First-principles data

* tetragonal ZrO2, Ir_Zr: DD-RSH-CAM nearest-neighbour distance dNN of Ir (neighbour: O), charge +1 1.86 angstrom, Ir displacement from the ideal lattice site, charge state +1 0.40 angstrom, nearest-neighbour distance dNN of Ir (neighbour: O), charge 0 1.95 angstrom, Ir displacement from the ideal lattice site, charge state 0 0.36 angstrom, nearest-neighbour distance dNN of Ir (neighbour: O), charge -1 2.03 angstrom, Ir displacement from the ideal lattice site, charge state -1 0.42 angstrom
* (110)-oriented silicon with hydrogen surface termination outside the reaction site, band of the bend of SiH bonded to three Si (4 modes per cell) at the reacting site after the step SiH2Cl2(g) → SiH2Cl* + Cl* (at two bonded surface atoms (bare Ge and bare Ge)), 1.3 nm² cell: r²SCAN+rVV10 (remark: the product may have lower forms) intensity-weighted average harmonic wavenumber 623 cm^-1, vibrational wavenumber in the harmonic approximation with hydrogen exchanged for deuterium 465 cm^-1
* isolated neutral Mg–Te atom pair, lowest electronic state found, classical scattering by the repulsive part of the potential, by centre-of-mass energy: scalar-relativistic r²SCAN (remark: not checked against measurements) MTCS at 100 eV 3.83 Å², MTCS at 300 eV 2.29 Å², MTCS at 1000 eV 1.16 Å²
* Al0.75Sc0.25N in the flat-layer P6_3/mmc-type hexagonal structure (planarity imposed), 16.7% of cation sites occupied by La, clamped to the wurtzite phase's (0001) plane at +3% biaxial strain, one quasi-random Al28Sc12La8N48 cell: HSE06 on r²SCAN+rVV10 geometries (remark: not checked against measurements) energy above the wurtzite film 184.3 meV per formula unit
* β-Si3N4(0001) termination carrying 6.0 NH2 + 6.0 NH per nm², Zr atom (in C9H17N2Zr; bonded to 2 N and 5 C, and to N of the surface) of the adsorbed product of the step N-H* + ZrCp(NMe2)3 → N-Zr(C5H5)(NMe2)2* + HNMe2, coverage 0.67 per nm²: HSE06 ΔSCF on r²SCAN+rVV10 geometries (remark: not checked against measurements; the product may have lower forms; less sure for a transition metal in a compound) core-level Zr 3d5/2 binding-energy shift (relative to Zr bonded to 3 N and 5 C in gaseous ZrCp(NMe2)3) -0.82 eV
* Y-substituted wurtzite Al0.67Sc0.33N (8.33% cation-site substitution), (0001) film at +2% biaxial strain, one quasi-random Al28Sc16Y4N48 cell, single domain: r²SCAN+rVV10 (remark: this method missed its lab check) out-of-plane d33,f of a substrate-clamped film 21.48 pm/V
* CH2CHCHCHO adsorbed on Ir(211): rev-vdW-DF2 (remark: this method missed its lab check) formation energy E_f with respect to gaseous CH4, H2O and H2 2.09 eV
* bare Ru(0001), C atom (in CHO2; bonded to 2 O, and to Ru of the surface) of reacted HCOOH (split into CHO2 (on Ru) and H (on Ru)), coverage 0.99 per nm²: r²SCAN ΔSCF on r²SCAN+rVV10 geometries (remark: not checked against measurements; other products may be lower) C 1s CLS after adding the surface's pre-adsorption work function (ref. C bonded to H and 2 O in HCOOH gas) -4.00 eV, initial-state part of the C 1s shift (relative to C bonded to H and 2 O in gaseous HCOOH, after adding the adsorbate-free surface's work function) 0.67 eV, final-state (screening) part of the C 1s shift (relative to C bonded to H and 2 O in gaseous HCOOH, after adding the adsorbate-free surface's work function) -4.67 eV
* CsCl-type LuCd (Pm-3m), r2SCAN structure: DFT-r2SCAN ρ₀λ product (constant mean free path approximation) 12.1 ×10⁻¹⁶ Ω m²
* the reaction Si(CH3)3(N(C(CH3)(NCH3))(CH3))* → Me-amd* + Si(CH3)3* on Cu(111), Me-amd: N,N'-dimethylacetamidinate: rev-vdW-DF2 N-Si bond length in the transition state (breaking bond) 2.38 angstrom, ν‡ (magnitude of the imaginary frequency, fixed slab) 201 cm^-1, net atomic Bader charges summed over the adsorbate in the transition state -0.20 e, ZPE(TS) − ZPE(reactant state) -0.02 eV
* amorphous In-Ga-Zn-O (In:Ga:Zn = 1:1:2), O atom (bonded to 1 In and 2 Ga; 3.64 Å from the defect) at interstitial H (charge +1; as a hydroxyl; nearest metals Zn at 2.6 Å, In at 2.6 Å, In at 2.8 Å, Zn at 2.8 Å and Ga at 3.0 Å): LAK on r²SCAN geometries (remark: such values missed their lab check; a learned potential made the glass) ¹⁷O QCC (C_Q) 4.46 MHz
* 4H-SiC, Cu_Si, 4H polytype, charge 0, spin 3/2, on the hexagonal site of Si, about C3v symmetry, nucleus: C with 4 Si at 1.88 to 1.90 Å, 4.77 Å from the atom with the most spin, mean of 3 alike: DFT-HSE06 principal ¹³C hyperfine coupling constant of smallest magnitude 2.26 MHz, middle principal component of the carbon-13 HFC tensor (ordered by magnitude) 2.32 MHz, largest-magnitude principal value of the ¹³C hyperfine tensor 5.56 MHz, core-polarization contribution to the ¹³C isotropic hyperfine coupling constant -1.04 MHz
* reaction Ti(CH3CH(CH3)O)4* → Ti(CH3CH(CH3)O)3(CH3C(CH3)O)* + H* on Al-terminated γ-TiAl(110): r²SCAN+rVV10//rev-vdW-DF2 (remark: the same calculation in rev-vdW-DF2 missed its lab check; the slab's lower magnetic state isn't used) energy barrier for the surface reaction from the adsorbed initial state 1.73 eV, apparent activation energy relative to the gas-phase reactant -1.87 eV
* WSi2 (I4/mmm), O on Si's site at the stacking fault on (110), with a shift of 1/4[1-11]: RPBE on r²SCAN geometries (remark: not checked against measurements; the reference site may not be converged; a lower structure may be missing) segregation energy at the site closest to the fault plane (negative = bound) -0.538 eV
* initially bare Ge(100), with buckled dimers (p(2×2)), after adsorbing 1.6 O per nm², reaction H2O(g) → O(surface) + H2(g), 1.28 nm² cell: r²SCAN+rVV10 (remark: this method missed its lab check on metals; a rebuilt layer, which a real surface needn't reach) avg. reaction energy, zero to current coverage -0.10 eV
* In-Ga-O in the amorphous phase (In:Ga at. ratio 1:2), O atom (neighbours Ga at 1.84 Å (which has 4 O), Ga at 1.86 Å (5 O), In at 2.40 Å (6 O); 2.36 Å from the defect) at interstitial H (charge -1; as H on metal; nearest metals Ga at 1.5 Å, Ga at 2.2 Å, Ga at 2.8 Å, Ga at 3.1 Å and Ga at 3.7 Å): DFT-r2SCAN (remark: not checked against measurements; a learned potential made the glass; usually not the lowest form at this charge; includes a lasting rearrangement of the glass; without the cell's charged background, about 0.2 eV higher per unit of positive charge; with the core hole its sign may differ) initial-state oxygen 1s core-electron binding energy minus its mean value in the film without defects -0.47 eV, defect-induced initial-state shift in the O 1s binding energy of the same atom -0.74 eV
* Al (Fm-3m), step along [010] on the (100) surface, unreconstructed, one layer high, from the vicinal (501) surface with terraces 10.0 Å wide: r²SCAN+rVV10 on rescaled PBEsol geometries (remark: rough, as it depends on the slab's thickness; such dipoles came out smaller than the few measured ones) dipole moment per step-edge period μ_step (positive for a work function decrease) 0.073 D
* B-Nb2O5, Ru_i: DD-RSH-CAM nearest-neighbour distance dNN of Ru (neighbour: O), charge +6 1.84 angstrom, nearest-neighbour distance dNN of Ru (neighbour: O), charge +5 1.87 angstrom, nearest-neighbour distance dNN of Ru (neighbour: O), charge +4 1.88 angstrom, nearest-neighbour distance dNN of Ru (neighbour: O), charge +3 1.96 angstrom, nearest-neighbour distance dNN of Ru (neighbour: O), charge +2 2.03 angstrom, nearest-neighbour distance dNN of Ru (neighbour: O), charge +1 2.02 angstrom
* O vacancy next to 2 substitutional N on 2 neighboring O sites, near the interface of amorphous HfO2 on amorphous In3GaZn2O8, 0.5 Å into the amorphous In3GaZn2O8 from interface 1: TASK (remark: one site in one model; a metastable level in HSE06; the glass itself may hold the carrier; the defect moves or rebonds away from this site; a nearby site is lower; a lower state of another sort isn't counted; includes a wider rearrangement of the stack; the same calculation in HSE06 missed its lab check) (+4/+3) charge transition level above the VBM of amorphous In3GaZn2O8 1.46 eV
* gas-phase dissociative ionization e⁻ + MoCp(allyl)(CO) → Mo(allyl)(CO) + Cp⁺ + 2 e⁻: r²SCAN-D4//ωB97X-D3(BJ) (remark: not checked against measurements; a ground state's spin is unsure) thermodynamic threshold (T = 0 K) 12.49 eV
* polar orthorhombic (Pca21) Hf0.5Zr0.5O2 with Ti on 6.25% of the cation sites, clamped to the polar phase's (001) plane at +3% biaxial strain, in its own lowest orientation, one quasi-random Hf15Zr15Ti2O64 cell: HSE06 on r²SCAN+rVV10 geometries (remark: not checked against measurements) calculated VBM–CBM gap (counting any defect levels) 4.8 eV
* ZrO2:Ni (Pca2₁, 9.38% cation-site substitution, 4.69% of O sites vacant for charge balance), stress-free, one quasi-random Zr29Ni3O61 cell, uniform polarization reversal with oxygen crossing the cation planes, through Pbcm: r²SCAN+rVV10 (remark: not checked against measurements) energy barrier to polarisation reversal, ΔEb 141.6 meV per formula unit, reaction energy of polarization switching, E_final − E_initial, without dopant rearrangement 39.8 meV per formula unit, Ps along c (ΔP/2) 72.5 μC cm⁻²
* gaseous AlH(OSiH3), name: hydrido(siloxo)aluminium: ωB97M-V without VV10//ωB97X-D3(BJ) magnitude of the dipole moment 0.87 D
* dissociative electron ionisation of an isolated CF3OCHF2 molecule giving neutral CF3OCHF, F⁺ and 2 outgoing electrons, parent molecule: difluoromethyl trifluoromethyl ether: B2GP-PLYP-D3(BJ)//ωB97X-D3(BJ) (remark: this method's mean absolute error is over its lab check's limit) thermodynamic threshold (T = 0 K) 22.53 eV
* interstitial O in amorphous In-Ga-Zn oxide (In:Ga:Zn = 5:1:3), at a site where it rests at charge 0 as a peroxide ion, with O bonded to Zn at 2.02 Å, Zn at 2.10 Å, In at 2.23 Å, and O bonded to Zn at 2.00 Å, In at 2.31 Å: DFT-HSE06 (remark: a learned potential made the glass; not checked against measurements, and a related check on crystals missed; a single hole may be bound too weakly; one site in one model) U_eff -0.34 eV
* cluster of 3 ruthenium atoms on the molybdenum (110) surface with half a monolayer of oxygen ordered (2×1) in threefold hollow sites, lowest form found, including any reaction with the surface: RPBE (remark: the same calculation in r2SCAN+rVV10 missed its lab check; it reacts with the surface, and a lower structure may well be missing) energy gain per atom on clustering of isolated adatoms (positive if clustering is favorable) 0.70 eV, energy per metal atom referenced to the bulk phase of the metal 1.13 eV, average binding energy per atom of the supported cluster, free-atom reference (positive = bound) 4.85 eV
* amorphous In-Ga-Zn-O (In:Ga:Zn = 1:1:4), O atom (bonded to 1 In and 3 Zn; 3.14 Å from the defect) at interstitial H (charge +1; as a hydroxyl; nearest metals Zn at 2.4 Å, Ga at 2.5 Å, Zn at 2.7 Å, Zn at 2.7 Å and Zn at 2.7 Å): DFT-r2SCAN (remark: not checked against measurements; a learned potential made the glass; includes a lasting rearrangement of the glass; without the cell's charged background, about 0.2 eV higher per unit of positive charge; with the core hole its sign may differ) initial-state oxygen 1s core-electron binding energy minus its mean value in the film without defects 0.17 eV, defect-induced initial-state shift in the O 1s binding energy of the same atom -0.15 eV
* amorphous SiO2 with 4.1 OH/nm², MoO2Cl2 adsorbed on a full inhibitor layer of dichlorodimethylsilane (bound by SiMe2Cl2 + H* → SiC2H6Cl* + HCl; 2.8 per nm²), less one molecule per cell,, 1.45 nm² cell: r²SCAN+rVV10 (remark: not checked against measurements; one patch of a glass that a learned potential made; the slab has a lower form) adsorption energy of the intact molecule, negative when bound -0.71 eV
* gaseous Nb(NtBu)(OH)3: PBE0-D3(BJ) d(Nb-N), centre to ligand 1.743 angstrom, d(Nb-O), centre to ligand 1.913 angstrom, intrinsic atomic orbital charge on the central Nb 1.62 e, Q_Bader of the central Nb 2.62 e
* Al3O3N in non-crystalline form, reaction Al-N + H2O → Al-OH + H-N of one molecule with one Al-N bond, at one 1.88 Å bond picked for a low product, with the attacked Al bonded to 4 O and 1 N, and the leaving N to 4 Al at angles of 89°, 109° and 110° to the bond, in the product: r²SCAN+rVV10 (remark: a learned potential made the glass; other bonds change too; the molecule splits at another bond first; the attacked bond doesn't fully break) q_Bader(attacked Al) 2.52 e, atoms-in-molecules (AIM) net charge of the leaving nitrogen -1.99 e, net atomic charge of the molecule's O from Bader analysis -1.54 e, net Bader charge on the transferring H 0.37 e
* tetragonal P42/nmc ZrO2 with La and Nb substituting 12.5% and 12.5% of the cations, respectively, stress-free, one quasi-random Zr24La4Nb4O64 cell: DFT-PBEsol (remark: the same calculation in r2SCAN+rVV10 missed its lab check; the tetragonal cell is distorted, and is tetragonal only on average) mean static dielectric constant at fixed strain 38.9, lowest principal low-frequency permittivity at constant strain, electronic plus ionic 26.6, middle principal static relative permittivity at fixed strain 44.0, highest principal static relative permittivity at constant strain 46.1
* peroxide defect formed by hole self-trapping (charge state +2) in amorphous In-Ga-Zn-O (In:Ga:Zn = 2:3:1), on atoms within a few Å of an O site at the top of the valence band, originally bonded to Ga at 1.86 Å, Zn at 1.88 Å, In at 2.06 Å: HISS (remark: a learned potential made the glass; not checked against measurements, and a related check on crystals missed; a single hole may be bound too weakly; one site in one model; includes a lasting rearrangement of the glass; a lower form of another sort isn't counted) (2+/+) defect level below the bottom of the conduction band 2.15 eV, (2+/+) defect level above the top of the valence band 1.41 eV